Calculations on FePd7 (space group Fm-3m) with TM yield an electronic density of states near the Fermi level (within about 0.2 eV) of 1.198 states/eV per atom, a spin polarization around the Fermi energy of -41.32 % and a maximum atom-resolved spin moment of 3.358 Bohr magnetons.